We ran DFT (PBEsol) on In₃Ga₂Sb₅ (I4̄m2, No. 119) ([110]–[001] shear strain: +1.5%) and found that its strain energy Es is 0.679 meV atom⁻¹ and its shear stress τ is 0.451 GPa.
We ran PET-OMat-S (machine-learned potential) on CaCoNiGe₂ (I4̄m2, No. 119) (ε_biax = -2% in the (001) plane) and found that its strain energy Es is 3.701 meV atom⁻¹ and its average in-plane stress (tensile positive) is -1.867 GPa.
When Cd4ZnSTeSe3 (C2) (+2.4% uniaxial strain along [010]) is calculated with r2SCAN meta-GGA, the strain energy Es is 1.465 meV atom⁻¹ and the uniaxial stress (tension positive) is 0.771 GPa.
When Sb₈Se₅STe₆ (Cm, No. 8) (uniaxial strain ε = -1.5% along [100]) is calculated with MACE-MPA-0+D3(BJ) (machine-learned potential), the strain energy Es is 0.547 meV atom⁻¹ and the uniaxial stress (tension positive) is -0.414 GPa.
When Y2GaAl4Si (Amm2) (+1.5% biaxial strain in the (001) plane) is calculated with PET-OMat-S (machine-learned potential), the strain energy Es is 2.827 meV atom⁻¹ and the average in-plane stress (tensile positive) is 1.665 GPa.
When Ir₆NiRu (Cmmm, No. 65) (ε_biax = +1.2% in the (001) plane) is calculated with r2SCAN meta-GGA, the strain energy Es is 8.577 meV atom⁻¹ and the average in-plane stress (tensile positive) is 8.354 GPa.
When MnAg2 (C2/m) (+0.5% biaxial strain in the (010) plane) is calculated with PET-OMat-S (machine-learned potential), the strain energy Es is 0.172 meV atom⁻¹ and the average in-plane stress (tensile positive) is 0.332 GPa.
When hexagonal lithium antimonide (ε_biax = +3.6% in the (0001) plane) is calculated with DFT-LDA, the strain energy Es is 13.75 meV atom⁻¹ and the average in-plane stress (tensile positive) is 3.079 GPa.
We ran SevenNet-l3i5 (machine-learned potential) on Ce₂O₂S (P3̄m1, No. 164) (ε_biax = +3% in the (0001) plane) and found that its strain energy Es is 15.23 meV atom⁻¹ and its average in-plane stress (tensile positive) is 4.193 GPa.
When YFe₂GeP (I4mm, No. 107) (uniaxial strain ε = +1.2% along [110]) is calculated with MACE-MPA-0 (machine-learned potential), the strain energy Es is 1.086 meV atom⁻¹ and the uniaxial stress (tension positive) is 1.961 GPa.
When Cu₂SnTe₃ (Imm2, No. 44) (+1.5% biaxial strain in (010), no Poisson relaxation) is calculated with HISS, the strain energy Es is 4.712 meV atom⁻¹ and the average in-plane stress (tensile positive) is 1.688 GPa.
When shandite-type Co₃Sn₂S₂ (ε_biax = -0.5% in the (101̄0) plane) is calculated with PET-OMat-S (machine-learned potential), the strain energy Es is 0.477 meV atom⁻¹ and the average in-plane stress (tensile positive) is -0.982 GPa.
When Pb₄SnS₃Se₂ (I4/mmm, No. 139) (uniaxial strain ε = -1% along [110]) is calculated with r2SCAN meta-GGA, the strain energy Es is 1.229 meV atom⁻¹ and the uniaxial stress (tension positive) is -1.405 GPa.
When ScInAlN3 (P3m1) (+2.4% uniaxial strain along [0001]) is calculated with SevenNet-l3i5 (machine-learned potential), the strain energy Es is 3.375 meV atom⁻¹ and the uniaxial stress (tension positive) is 3.413 GPa.
When GaB₄As₃PSb (P1, No. 1) (ε_biax = -1% in the (100) plane) is calculated with SevenNet-l3i5+D3(BJ) (machine-learned potential), the strain energy Es is 2.104 meV atom⁻¹ and the average in-plane stress (tensile positive) is -2.258 GPa.
When layered perovskite Sr2MoO4 (I4/mmm) (+1% uniaxial strain along [001]) is calculated with CHGNet 0.3.0 (machine-learned potential), the strain energy Es is 0.535 meV atom⁻¹ and the uniaxial stress (tension positive) is 1.172 GPa.